Calculations on rhombohedral TlMg2SbO6 [R-3] with r²SCAN+rVV10 yield a magnetic moment of 0.0 μB per atom.
With r²SCAN+rVV10, we obtain for tetragonal MgRhBi [I4/mmm] a magnetic moment of 0.0 μB per atom.
Calculations on NaSbSe2 [P3112] with r²SCAN+rVV10 yield a magnetic moment of 0.0 μB per atom.
Calculations on orthorhombic La2BiSbO4Se2 [Amm2] with r²SCAN yield a magnetic moment of 0.0 μB per atom.
Calculations on monoclinic Ca2V2O7 (calcium pyrovanadate) [P2_1/c] with r²SCAN+U yield a magnetic moment of 0.0 μB per atom.
With r²SCAN, we obtain for tetragonal LaSF (lanthanum fluorosulfide) [P4/nmm] a magnetic moment of 0.0 μB per atom.
Calculations on cubic Co3Ir [Pm-3m] with r²SCAN yield a magnetic moment of 1.7 μB per atom.
With HSE06, we obtain for monoclinic SrPt4As6 [C2/c] a magnetic moment of 0.0 μB per atom.
Calculations on orthorhombic AgGa2AsS2 [Cmc2_1] with r²SCAN yield a magnetic moment of 0.0 μB per atom.
Calculations on cubic BiSb (bismuth antimonide) [Fm-3m] with r²SCAN+rVV10 yield a magnetic moment of 0.0 μB per atom.
With r²SCAN, we obtain for tetragonal Na4Ag2O [P4/nmm] a magnetic moment of 0.0 μB per atom.
Calculations on tetragonal Co3BeSi4 [P4/mmm] with PBEsol (remark: the magnetic order is undecided) yield a magnetic moment of 0.0 μB per atom.
Calculations on trirutile Ta2VO6 with HSE06 yield a magnetic moment of 0.0 μB per atom.
Calculations on cubic ZrAuGa [F-43m] with r²SCAN yield a magnetic moment of 0.0 μB per atom.
Calculations on MgNb5Sb2 [P-4m2] with r²SCAN+rVV10 yield a magnetic moment of 0.0 μB per atom.
With r²SCAN, we obtain for orthorhombic Hf2Nb9Tc [Pmma] a magnetic moment of 0.0 μB per atom.
Calculations on monoclinic Pd3Pt5Se8 [Pm] with HSE06 yield a magnetic moment of 0.0 μB per atom.
Calculations on rhombohedral Ca4DyO5 [R-3m] with r²SCAN (remark: 4f moments left out) yield a magnetic moment of 0.0 μB per atom.
With r²SCAN+U, we obtain for tetragonal Ba3CrO5 [P4/ncc] a magnetic moment of 0.0 μB per atom.
Calculations on monoclinic Cs2BiSb [P2_1/c] with r²SCAN yield a magnetic moment of 0.0 μB per atom.
Calculations on tetragonal BeGa2GeP4 [I-42m] with r²SCAN+rVV10 yield a magnetic moment of 0.0 μB per atom.
Calculations on Ca2MgPd2 [Immm] with r²SCAN yield a magnetic moment of 0.0 μB per atom.
With HSE06, we obtain for tetragonal Ag2B4O7 [I4_1cd] a magnetic moment of 0.0 μB per atom.
With HSE06, we obtain for orthorhombic TlIn(PO4)F [Pna2_1] a magnetic moment of 0.0 μB per atom.
With r²SCAN+rVV10, we obtain for monoclinic Cd2Se3S [Pc] a magnetic moment of 0.0 μB per atom.
With r²SCAN+rVV10, we obtain for orthorhombic Sr6Ge5N2 [Pmmn] a magnetic moment of 0.0 μB per atom.
With r²SCAN, we obtain for rhombohedral Sc2ZrNbN4 [R-3m] a magnetic moment of 0.0 μB per atom.
With r²SCAN+rVV10, we obtain for SnSbTe [P4/nmm] a magnetic moment of 0.0 μB per atom.
With HSE06, we obtain for CsGaSBr2 [C2/m] a magnetic moment of 0.0 μB per atom.
Calculations on HfPo2O6 [Immm] with HSE06 yield a magnetic moment of 0.0 μB per atom.
With r²SCAN, we obtain for monoclinic DyZrNS2 [C2/m] (remark: 4f moments left out) a magnetic moment of 0.0 μB per atom.
With r²SCAN, we obtain for orthorhombic Lu2Rh3Al9 [Cmcm] a magnetic moment of 0.0 μB per atom.